DFT results

r²SCAN+rVV10//rev-vdW-DF2 run on MoF2* → MoF* + F* on Mo(321) (remark: the same calculation in rev-vdW-DF2 missed its lab check; the top lies below the separated reactants or products) finished: activation energy (Ea) relative to the adsorbed reactant state = -0.02 eV
detailed balance with unit sticking on r²SCAN+rVV10//rev-vdW-DF2 run on Si(CH3)3(OC(CF3)(CHC(CF3)(O))) adsorbed on Ir(111) (remark: the same calculation in rev-vdW-DF2 missed its lab check on binding energies) finished: desorption rate constant at 200 °C, log10(k/s⁻¹) = -8.9, desorption rate constant at 300 °C, log10(k/s⁻¹) = -3.7, desorption rate constant at 400 °C, log10(k/s⁻¹) = -0.1